First-principles data

Task: estimate the DFT-HSE06 result for Pb4CdS5 in I4/m.
Answer: V/N 25.4 Å³ per atom

Q: What does DFT-r2SCAN give for Ni4GeSi3 in Pmn21?
A: The lattice parameter a is 3.339 angstrom, the b is 10.40 angstrom, the c lattice constant is 5.642 angstrom, the density is 6.638 g/cc, the average nearest-neighbor distance ⟨dNN⟩ is 2.280 angstrom and the separation of the closest pair of atoms is 2.261 angstrom.